DFT results

| Crystal | Symmetry | System | Functional | Remark | Result |
|---|---|---|---|---|---|
| SiO2 on Si3N4 | - | Si dangling bond (backed by three N) (charge +1; 6.4 Å into the amorphous Si3N4 from the interface; nearest its centre are Si at 0.0 Å, N at 1.7 Å and N at 1.7 Å) in a stack | PBEsol on HSE06 geometries | atoms' shifts narrowly missed their lab check; one small model of the interface | initial-state contribution to the defect-induced Si 2p binding-energy shift of an atom 0.0 Å from the defect's center 1.36 eV; defect-induced N 1s core-level binding energy shift (initial-state approximation, mean of 2 atoms at 1.7 Å from the defect centre, lower-valued of 2 groups there) 0.73 eV; defect-induced N 1s BE shift without final-state effects (one atom 1.7 Å from the defect center, higher signed value of the 2 site types there) 0.88 eV; initial-state contribution to the defect-induced N 1s binding-energy shift of an atom 1.8 Å from the defect's center 2.09 eV; initial-state contribution to the defect-induced Si 2p binding-energy shift of an atom 2.5 Å from the defect's center 0.93 eV; defect-induced initial-state Si 2p binding-energy shift for one atom 2.8 Å from the defect center (lower-valued of 2 site types at that distance) 0.54 eV |
| gas-phase dissociative ionization e⁻ + Y(OMe)2 → Y(OMe) + OCH3⁺ (rearranged) + 2 e⁻ | - | - | CCSD(T)//ωB97X-D3(BJ) | not checked against measurements | thermochemical reaction threshold ΔE(0 K) 11.50 eV |
| H/Si(110) | - | band of the Si-H stretch of SiH bonded to Ge and two Si (one mode per cell) at the reacting site before the step H* + H* → H2(g) (at two bonded surface atoms (Ge-H and Ge-H)), simulation cell of 1.3 nm² | rev-vdW-DF2 | - | ν̃_harm 2075 cm^-1 |
| the reaction Mo(NH2)Cl2* → MoCl2* + NH2* on Mo/N-terminated β-Mo2N(001) | - | - | rev-vdW-DF2 | this method missed its lab check | reaction barrier measured from the adsorbed reactant 0.71 eV |
| quartz (SiO₂) | P3₂21 | palladium-for-silicon substitution (PdSi), charge-state-specific ground-state geometry | hybrid DFT (HSE06) | the supercell may bias an open shell's anisotropy; not checked against measurements | ΔE_f (q = -1, E_F = E_VBM) at a hydrostatic volume change ΔV/V_0 = -1.5% 62 meV; ΔE_f (q = -1, E_F = E_VBM) at a hydrostatic volume change ΔV/V_0 = +1.5% -66 meV; change in defect formation energy at -2% biaxial strain in the (001) plane for charge state -1, with the Fermi level at the VBM 157 meV; change in defect formation energy at +2% biaxial strain in the (001) plane for charge state -1, with the Fermi level at the VBM -124 meV; change in defect formation energy at -1% strain under uniaxial stress along [100] for charge state -1, most favorable orientation, Fermi level at the VBM 17 meV; change in defect formation energy at +1% strain under uniaxial stress along [100] for charge state -1, most favorable orientation, Fermi level at the VBM -63 meV |
| the gas-phase ion-pair formation e⁻ + iPr-fmd → CH3CHNCHNCH(CH3)2⁺ + CH3⁻ + e⁻ | - | parent molecule: the neutral radical of the N,N'-diisopropylformamidinato ligand | B2GP-PLYP-D3(BJ)//ωB97X-D3(BJ) | not checked against measurements | thermochemical reaction threshold ΔE(0 K) 9.46 eV |
| slab of Ge(111) whose top-layer atoms are each capped with one H | - | etch step (*Ge)3GeF + HF(g) + H2O(g) → (*Ge)2GeF2 + *GeH + H2O(g) (HF breaking the Ge-Ge back bond, with H2O as the proton's relay), in-plane cell area of 1.25 nm² | r2SCAN+rVV10 | - | r(Ge–F) (newly formed bond, product) 1.76 Å; r(Ge–H) (newly formed bond, product) 1.55 Å |
| cubic AlAs | - | interstitial hydrogen (Hᵢ), charge state -1 | PBEsol (partly with r2SCAN force constants) + T-matrix | not checked against measurements; the defect's scattering is probably a little low; a weak resonance can come from the cell's size | resonant frequency of phonon–defect scattering 1.7 THz |
| loss of one H atom from adsorbed CH₃NC(CH₂)NCH₃ to the surface, forming CH₃NC(CH₂)NCH₂* and H*, on Si-terminated NiSi₂(111) | - | - | rev-vdW-DF2 | not checked against measurements | ΔE_r (each adsorbed species calculated separately) 0.35 eV |
| slab model of the orthorhombic Pca21 Hf₀.₅Zr₀.₅O₂ (110) surface (free-standing, 8 cation layers) | - | pristine surfaces, 2×1 lateral cell, c-axis polarization, Hf and Zr occupying alternate cation planes | r2SCAN+rVV10 | not checked against measurements | d_1,2 (cation layers numbered from the surface, mean of both surfaces) 1.296 Å; d_2,3 (cation layers numbered from the surface, mean of both surfaces) 2.226 Å; d_3,4 (cation layers numbered from the surface, mean of both surfaces) 1.483 Å; d_4,5 (cation layers numbered from the surface, mean of both surfaces) 2.130 Å |
| a-HfO₂ with a surface OH coverage of 6.7 per nm² | - | reaction Ru(tmm)(CO)3 → Ru(tmm)(CO)2* + CO (Ru(tmm)(CO)3 = tricarbonyl(trimethylenemethane)ruthenium) at a full inhibitor layer of bis(dimethylamino)dimethylsilane (bound by SiMe2(NMe2)2 + H* → SiC4H12N* + C2H7N; 1.7 per nm²), less one molecule per cell,, supercell area of 1.19 nm² | rev-vdW-DF2//r2SCAN+rVV10 | not checked against measurements; one patch of a glass that a learned potential made | final-state energy with products adsorbed, relative to reactants at infinite separation 0.23 eV; overall reaction energy, separated reactants to separated products 0.66 eV |
| Zn/Si co-substituted GaN in the layered hexagonal phase, kept flat, with cation-site fractions of 8.33% and 8.33%, respectively | - | fully relaxed Ga₄₀Zn₄Si₄N₄₈ supercell, one special quasi-random structure | r2SCAN+rVV10 | not checked against measurements | ΔE relative to wurtzite 461.7 meV per formula unit |